Calculated properties

a free-standing (011) film of 8 cation layers cut from monoclinic (P21/c) HfO2 (with 1 × (O replaced by NH) on each face per 37 Å² cell) was studied in HSE06 on r2SCAN+rVV10 geometries (remark: not checked against measurements; sensitive to the arrangement of H), where its magnitude of the difference between its faces' vacuum levels equals 0.01 eV and its change in ionisation energy from the bare film (from the bulk band edge, mean of both faces) equals 0.04 eV.